DFT results

At the PBE level, Sc₄InN₅ (Immm) (under biaxial strain of +1.6% in the (010) plane) shows an average electron effective mass of 0.32 m_0.

At the PBE+SOC level, cubic ZrN shows a density of states within about 0.2 eV of the Fermi energy of 0.330 states/eV per atom and an average electron speed at the Fermi level of 10.20 10⁵ m/s.

According to PBE, La₂MnFeO₆ (P4/mmm) has a lattice parameter along the a axis of 3.871 angstrom, a c-axis length of 7.803 angstrom, a mass density of 6.881 g/cc and an average nearest-neighbor distance ⟨d_NN⟩ of 2.091 angstrom.

According to PBE+D3(BJ), Al₄TeSe₂S (P3) ((0001) in-plane biaxial strain of +2%, no out-of-plane cell relaxation) has an average electron effective mass of 0.47 m_0.